Computed values

Task: estimate the r²SCAN+rVV10 result for a (0001) slab of CsLaSe₂ (R3̄m).
Answer: surface energy σ 0.48 J m⁻²

Q: What does r2SCAN give for interstitial H in NdIr3B2 (P6/mmm) (remark: 4f moments left out)?
A: The interstitial hydrogen binding energy is -0.62 eV, the relaxation volume of one H interstitial is 3.3 Å3 and the ΔM_tot of the cell on adding one H atom is 0.00 μ_B.

Q: What does VASP (PBE) give for OV⁰ in 3C-SiC with cap Ge and back C at (−0.1, −1.5, +2)% strain?
A: The axial ZFS parameter is 2185 MHz, the zero-field splitting parameter E is 390 MHz, the isotropic part of the ¹³C hyperfine tensor at C1 is 43.3 MHz and the dipolar part b of the ¹³C hyperfine tensor at C1 is 28.6 MHz.

Task: estimate the r²SCAN+rVV10 result for a (100) slab of ThIrGe₃ (I4mm).
Answer: surface energy σ 1.23 J m⁻²

Task: estimate the VASP (PBEsol) result for MoS₂ containing 10^20.67 Nb atoms/cm³, grown at 1100 °C and anion richness 0.95 (0 = anion-poor, 1 = anion-rich).
Answer: log₁₀ of the hole density in cm⁻³ 20.67 and dopant chemical potential relative to saturation -0.244 eV

Q: What does r2SCAN give for Ca₂ThZrSb₂ (P4̄m2)?
A: The volume is 29.5 A^3/atom.

Q: What does r2SCAN give for CoAuO₂ (R3̄m)?
A: The ΔEf is -0.93 eV atom⁻¹.

Task: estimate the r2SCAN result for NaLa (P3̄m1).
Answer: volume 37.8 A^3/atom

Q: What does HSE06+D3 give for Rb₄Li₂BiSb (Pmma)?
A: The theoretical minimum direct band gap is 0.96 eV, the volumetric mass density is 4.04 g/cm^3 and the signed distance to the hull of all other phases (positive above) is 86 meV/atom.

Q: What does evGW0 from r²SCAN give for Li₂CdCl₄ (Cmmm)?
A: The lowest direct quasiparticle bandgap at the evGW₀ level is 7.07 eV.

Task: estimate the r²SCAN+rVV10 result for RbGeBr₃ (R3m).
Answer: net magnetization 0.00 μB per atom

Task: estimate the VASP (PBEsol with hybrid band edges) result for CuScO₂ doped to 10^18 cm⁻³ with sodium, grown at 1100 °C in 10^0 bar of hydrogen with anion and copper shares of 1 and 0.5 respectively, and subsequently annealed at 400 °C (remark: hydrogen from H2 or its compound with the anion, whichever gives it the lower chemical potential).
Answer: acceptor level EA 0.256 eV